Computed values

Within DD-RSH-CAM, the Ge_Te defect in sphalerite-type CdTe is found to have a nearest-neighbour distance dNN of Ge (neighbour: Te), charge +4 of 2.78 Å, a Ge off-site displacement, q = +4 of 2.63 Å, a nearest-neighbour distance dNN of Ge (neighbour: Cd), charge +2 of 2.53 Å, a Ge off-site displacement, q = +2 of 1.99 Å, a nearest-neighbour distance dNN of Ge (neighbour: Cd), charge 0 of 2.61 Å and a Ge off-site displacement, q = 0 of 0.80 Å. The Ge_Mg defect in cubic ordered Mg0.75Cd0.25Te in #215 (alloy with ordered site occupancies) was studied in DD-RSH-CAM, where its nearest-neighbour distance dNN of Ge (neighbour: Te), charge +2 equals 2.61 Å, its Ge off-site displacement, q = +2 equals 0.02 Å, its nearest-neighbour distance dNN of Ge (neighbour: Te), charge 0 equals 2.89 Å, its Ge off-site displacement, q = 0 equals 0.01 Å, its nearest-neighbour distance dNN of Ge (neighbour: Te), charge -1 equals 2.87 Å and its Ge off-site displacement, q = -1 equals 1.31 Å.